## NbW3S8 (space group Pm)
r2SCAN+D3(BJ) results
formation energy: -1.1 eV atom⁻¹

## monoclinic AgGeTaO5 (space group #15), Na dopant on an Ag site (NaAg), 1 in 4
GGA-PBEsol results
substitution energy E_sub: -3.6 eV

## orthorhombic Y2Pd3AgAl4 (space group #21), In dopant on a Pd site (InPd) (4-fold site), 1 in 9
GGA-PBEsol results
substitution energy E_sub: 0.9 eV

## monoclinic LaYBiSc3O9 (space group #8)
DD-r2SCANH results
calculated energy band gap: 4.9 eV